Calculated properties

An In atom (bonded to 5 O at 2.09 to 2.22 Å) in amorphous In-Ga-Zn-O (In:Ga:Zn = 10:1:1) (pristine, quenched model 7) was studied in r2SCAN with semicore states (remark: such values missed their lab check, which had only other elements; a learned potential made the glass), where its quadrupole coupling C_Q of ¹¹⁵In equals -233 MHz.

the aqueous cleavage of the Si-Si bond of SiH(NH2)2-SiH3 (a cluster model of silicon-rich nitride) by F⁻ (associative attack at 1 molar etchant, with 3 more water molecules included explicitly) was studied in ωB97M-V/SMD//B3LYP-D4 (remark: this method missed its lab check), where its Gibbs energy of the reactant complex relative to the separated reactants (25 °C) equals 38.0 kJ/mol, its Gibbs energy of the first transition state relative to the separated reactants (Si-F forms, 25 °C) equals 41.7 kJ/mol, its Gibbs energy of the first intermediate relative to the separated reactants (adduct, 25 °C) equals 34.3 kJ/mol, its Gibbs energy of the second transition state relative to the separated reactants (Si-Si breaks, 25 °C) equals 53.5 kJ/mol, its Gibbs energy of the second intermediate relative to the separated reactants (with the bond broken and a new group on the center, 25 °C) equals 33.9 kJ/mol and its Gibbs energy of the third transition state relative to the separated reactants (H transfer, 25 °C) equals 56.8 kJ/mol.

Within PBEsol on HSE06 geometries, Ga_Si–Au_Si in elemental silicon (Si) (charge 0, spin 1, about C3v symmetry, nucleus: Si with 3 Si at 2.34 to 2.36 Å and 1 Au at 2.42 Å, 2.42 Å from the atom with the most spin, mean of 3 alike) (remark: the ground state is unsure) is found to have a net spin on the atom (in its Voronoi cell) of 0.200 electrons.

One impact of a neutral 25 eV Kr atom on Mo(110), with half a layer of O in threefold hollows (2×1) (incident along the normal, on a line that passes 0.97 Å from Mo 0.1 Å below the top and 1.70 Å from Mo at the top, slab at 0 K) was studied in PBEsol molecular dynamics (remark: not checked against measurements; one trajectory, not a mean), where its kinetic energy of the reflected Kr equals 2.34 eV and its share of its energy that the reflected Kr keeps equals 9.4 %.